r2SCAN meta-GGA predicts that IrPtRhTi (space group No. 47) has a volume per atom of 14.4 A^3/atom.